First-principles data

Pd₅SnAs in P4/mmm / linear response in PBEsol / electron-phonon coupling λ 0.31
SrGa₄ in I4/mmm / linear response in PBEsol / electron-phonon coupling λ 0.32